GGA-PBEsol predicts that Ge3Se3SnTe in Cm has a mean atomic volume of 24.0 A^3/atom. GGA-PBEsol gives Br4NiTl2 in P4/mmm a mean atomic volume of 32.3 A^3/atom. GGA-PBEsol gives Ag3Al2Ni3 in Pmm2 a mean atomic volume of 13.6 A^3/atom. r²SCAN gives Pd12TiZr3 in P-3m1 a mean atomic volume of 15.7 A^3/atom.